Simulation summary

silver perrhenate (AgReO4) (#12)
functional: r2SCAN meta-GGA
density ρ: 6.35 g cm⁻³
E_hull (compound itself excluded from the hull): 40 meV/atom
cohesive energy per atom: 5.00 eV atom⁻¹
observed: AgReO4 (I41/a): density 7.05 g/cm³ (298 K)

TaVW (I4mm)
functional: r2SCAN meta-GGA
cell volume per atom: 16 A^3/atom

paramontroseite vanadium dioxide (#62)
functional: r2SCAN+U
calculated minimum vertical gap between the valence and conduction bands: 1.13 eV

Co2NiO9Sr4 (#44)
functional: r2SCAN meta-GGA
formation enthalpy: -2.2 eV atom⁻¹

Sr2NiPtO6 (C2/m)
functional: r2SCAN meta-GGA
density ρ: 7.20 g cm⁻³
E_hull (compound itself excluded from the hull): 110 meV/atom
cohesive energy per atom: 4.82 eV atom⁻¹
DOS at the Fermi level: 0.42 per eV per atom

BaCaO5Ti2 (#123)
functional: r2SCAN+U
density ρ: 5.07 g cm⁻³
DOS at the Fermi level: 0.182 per eV per atom

β-KTe (P63/mmc)
functional: r2SCAN+rVV10
density ρ: 3.41 g cm⁻³
E_hull (compound itself excluded from the hull): 17 meV/atom
cohesive energy per atom: 2.71 eV atom⁻¹

MnTiCl5 (P2/c)
functional: r2SCAN+U
remark: the magnetic order is undecided
largest local moment: 4.51 Bohr magnetons
μ_0M_s: 0.40 T
energy by which FM order is favored over the best competing order: 0.0 meV per magnetic atom

ReCoOs (Ama2)
functional: r2SCAN meta-GGA
density ρ: 18.45 g cm⁻³
E_hull (compound itself excluded from the hull): 69 meV/atom
cohesive energy per atom: 6.79 eV atom⁻¹
DOS at the Fermi level: 0.42 per eV per atom

AgNa3S2 (#72), gap: HSE06, wavelength: 2000, thickness: 500
functional: r2SCAN+rVV10 with independent particles and HSE06's gap
IPA optical dielectric constant: 3.96

SrAuCl (P4/nmm)
functional: r2SCAN+rVV10
magnetic moment: 0.0 μB/atom

Cu2Gd3O6Rb (#166)
functional: DFT (PBE)
density ρ: 6.37 g cm⁻³
E_hull (compound itself excluded from the hull): 48 meV/atom
cohesive energy per atom: 5.55 eV atom⁻¹

AlMoTi2 (#225)
functional: r2SCAN meta-GGA
Allen-Dynes logarithmic average frequency ωln calculated with the r2SCAN functional: 20.8 meV
intrinsic London penetration depth calculated with r²SCAN: 66 nm
clean-limit coherence length (r2SCAN): 641 nm
λep⟨(ħω)²⟩ with the r²SCAN functional: 255 meV²

CeNSi2Ta2 (#123)
functional: DFT (PBE)
cell volume per atom: 17 A^3/atom

PaPbSb (#129)
functional: PBEsol, quasi-harmonic to first order
αL (directional mean, 300 K, PBEsol): 11.2 10⁻⁶/K
average linear thermal expansion coefficient from 300 to 1000 K calculated with PBEsol: 11.8 10⁻⁶/K
GGA-PBEsol mean Grüneisen coefficient at room temperature: 1.79

SiB3N4 (P-3m1)
functional: DFT (PBE)
formation enthalpy: -1.0 eV atom⁻¹

Ba4O9Rb2Si2 (#87)
functional: r2SCAN meta-GGA
density ρ: 5.03 g cm⁻³
E_hull (compound itself excluded from the hull): 43 meV/atom
cohesive energy per atom: 5.49 eV atom⁻¹

ThMn2Al3 (P6/mmm)
functional: r2SCAN meta-GGA
formation enthalpy: -0.4 eV atom⁻¹

molybdenum trioxide (MoO3) (#6)
functional: r2SCAN+rVV10
density ρ: 4.48 g cm⁻³
E_hull (compound itself excluded from the hull): 47 meV/atom
cohesive energy per atom: 5.68 eV atom⁻¹
observed: MoO3 (Pnma): density 4.632 g/cm³; MoO3 (orthorhombic, Pnma): cohesive energy 2136 kJ/mol (atomization energy at 0 K)

AgHgSeTeTl (#62)
functional: HSE06 hybrid DFT
calculated minimum vertical gap between the valence and conduction bands: 1.12 eV

GeO3Rb2 (#15)
functional: r2SCAN+U
density ρ: 4.77 g cm⁻³

Cu3GaSe4Tl2 (#132)
functional: r2SCAN meta-GGA
cell volume per atom: 22 A^3/atom

perovskite NaO3Os
functional: r2SCAN with spin-orbit coupling, self-consistent
K (self-consistent r2SCAN+SOC): 4.09 MJ/m³
magnetocrystalline anisotropy energy per magnetic site in r2SCAN with self-consistent spin-orbit coupling: 1.377 meV

MgNaSb (#216)
functional: r2SCAN meta-GGA
magnetic moment: 0.0 μB/atom

W3MoB2 (Fmm2)
functional: r2SCAN meta-GGA
formation enthalpy: -0.3 eV atom⁻¹

manganese(III) fluoride (MnF3) (#148)
functional: PBE+U
calculated band-gap energy: 0.9 eV

Li2FeO3 (C2/c)
functional: r2SCAN+U
density ρ: 3.92 g cm⁻³
E_hull (compound itself excluded from the hull): 8 meV/atom

V2P2O7 (C2/m)
functional: r2SCAN+U
density ρ: 3.71 g cm⁻³
E_hull (compound itself excluded from the hull): 23 meV/atom

BiBr6Cs2Tl (#148)
functional: r2SCAN+rVV10
magnetic moment: 0.0 μB/atom

AlTi2W (#225), compare: structure
functional: DFT (PBE)
DFT-PBE atomic volume: 16.08 A^3/atom
ΔEf (PBE): -0.244 eV atom⁻¹

CaCuF6Li (#163)
functional: r2SCAN meta-GGA
formation enthalpy: -2.9 eV atom⁻¹

LuBN2 (I-42d)
functional: r2SCAN+rVV10
magnetic moment: 0.0 μB/atom